When the point defect Br_O in Ba2ScIrO6 (Fm-3m, No. 225) (1 in every 18 substituted) is calculated with GGA-PBEsol (remark: doubtful), the substitutional energy is 3.7 eV.

We ran MS1 on the point defect P_Se in BaLaCuS2Se (Cmcm, No. 63) (1 in every 6 substituted) (remark: doubtful: it includes the strain energy of another functional's geometry) and found that its substitutional energy is 2.0 eV.